Simulation summary

DFT (LDA) predicts that calcium- and silicon-codoped wurtzite AlN, with 16.7% and 16.7% of cation sites occupied, respectively ((0001) film under +2% biaxial strain, one quasirandom Al₃₂Ca₈Si₈N₄₈ supercell, lowest of the unconstrained polarization-reversal paths found, 48 f.u. reversed) (remark: not checked against measurements) has a ΔEsw (switching barrier) of 61.4 meV per formula unit.